r2SCAN+rVV10 run on C2H12F6N2O6P2U2 in No. 2 finished: density of states effective mass of holes = 9.6 m_e, effective density of states for holes at T = 300 K = 7.5e+20 cm⁻³, energy separation to the next valence band of the same spin = 0.00 eV, ΔE to VB top of opposite spin = 2.87 eV
r2SCAN+rVV10 run on CuSeO3 in No. 12 finished: density of states effective mass of holes = 3.3 m_e, effective density of states for holes at T = 300 K = 1.5e+20 cm⁻³, energy separation to the next valence band of the same spin = 0.85 eV
r2SCAN+rVV10 run on CaSbS2I in No. 12 finished: density of states effective mass of holes = 1.9 m_e, effective density of states for holes at T = 300 K = 6.7e+19 cm⁻³, VB1–VB2 splitting = 0.01 eV
r2SCAN+U+rVV10 run on HgVBr2 in No. 13 finished: density of states effective mass of holes = 1.7 m_e, effective density of states for holes at T = 300 K = 5.7e+19 cm⁻³, energy separation to the next valence band of the same spin = 0.10 eV
r2SCAN+rVV10 run on PtSeO3 in No. 12 finished: density of states effective mass of holes = 3.3 m_e, effective density of states for holes at T = 300 K = 1.5e+20 cm⁻³, VB1–VB2 splitting = 0.26 eV
r2SCAN+rVV10 run on NbAsO4 in No. 2 finished: density of states effective mass of holes = 4.3 m_e, effective density of states for holes at T = 300 K = 2.2e+20 cm⁻³, VB1–VB2 splitting = 0.42 eV
r2SCAN+rVV10 run on C12H22CaO14 in C2 finished: density of states effective mass of holes = 9.6 m_e, effective density of states for holes at T = 300 K = 7.4e+20 cm⁻³, VB1–VB2 splitting = 0.02 eV
r2SCAN+rVV10 run on Li2Sn(OH)6·2H2O in No. 14 finished: density of states effective mass of holes = 11 m_e, effective density of states for holes at T = 300 K = 9.6e+20 cm⁻³, VB1–VB2 splitting = 0.00 eV
r2SCAN+rVV10 run on UO2At in No. 63 finished: density of states effective mass of holes = 2.3 m_e, effective density of states for holes at T = 300 K = 8.5e+19 cm⁻³, energy separation to the next valence band of the same spin = 0.02 eV
r2SCAN+rVV10 run on Ho2Te5O13 in No. 2 finished: density of states effective mass of holes = 3.6 m_e, effective density of states for holes at T = 300 K = 1.7e+20 cm⁻³, VB1–VB2 splitting = 0.10 eV
r2SCAN+rVV10 run on MgGeO3 in No. 11 finished: density of states effective mass of holes = 8.3 m_e, effective density of states for holes at T = 300 K = 6e+20 cm⁻³, VB1–VB2 splitting = 0.00 eV
r2SCAN+U+rVV10 run on CoScCl6 in No. 5 finished: density of states effective mass of holes = 4.7 m_e, effective density of states for holes at T = 300 K = 2.6e+20 cm⁻³, VB1–VB2 splitting = 0.14 eV